r2SCAN+rVV10 gives a free-standing (100) film of 6 cation layers cut from body-centred tetragonal (P42/mnm) ZnO (orientation referred to a 5.5 Å × 5.5 Å × 3.3 Å cell, 2×1 periodic cell, after adsorption of 4 H$_2$O per 36 Å² on each face) (remark: not checked against measurements) a total energy referenced to the bulk P63mc wurtzite crystal and isolated H$_2$O molecules (T = 0 K) of -96.1 meV per cation and a ΔE of the parent bulk phase versus wurtzite (P63mc) of 76.7 meV per cation.